DFT results

| Crystal | Symmetry | System | lab value | Method | Remark | Result |
|---|---|---|---|---|---|---|
| CuI | P-3m1 | - | CuI (zincblende, F-43m): band gap = 3.1 eV | HSE06 hybrid DFT | - | calculated E_gap 2.97 eV |
| schafarzikite-type zinc antimonite | - | - | - | HSE06 hybrid DFT | - | E_form -1.35 eV atom⁻¹ |
| NiPr2O4 | Cmce | - | - | r2SCAN+U | - | shear modulus 74 GPa; Young modulus 190 GPa |
| Sc3C2 | Fddd | (001) surface | - | DFT (PBEsol) | - | vacuum work function 2.56 eV |
| beryllium silicon nitride | Pna21 | F interstitial defect (F_{i}) | - | the study of a defect (r2SCAN, against HSE06's band edges) | - | defect formation energy (DFE) with E_F at the center of the band gap, under defect-favoring growth conditions 6.43 eV; formation energy of interstitial F at mid-gap, referenced to elemental F 2.13 eV |
| Al2Cu3Ca | Pnma | - | - | r2SCAN meta-GGA | - | shear modulus 40 GPa; Young modulus 103 GPa |
| beta-GaNi | - | - | - | the RPA on two polymorphs (on r2SCAN's orbitals) | - | RPA energy relative to the other polymorph 15 meV atom⁻¹ |
| Al30MnGeO48 | P1 | - | - | r2SCAN meta-GGA | the magnetic order is undecided | largest site-resolved magnetic moment 4.01 Bohr magnetons |
| V2CSb | R-3m | - | - | r2SCAN meta-GGA | - | calculated E_gap 0.00 eV |
| CrTbSi | P4/nmm | - | - | DFT (PBEsol) | 4f moments left out | net spin moment 0.00 μ_B/atom |
| PdBa2H4(012) slab | P1 | - | - | r2SCAN+rVV10 | - | surface energy 0.65 J/m^2 |
| Ga31HfSb32 | P-43m | - | - | r2SCAN+rVV10 | - | atomic volume 28.7 Å^3/atom |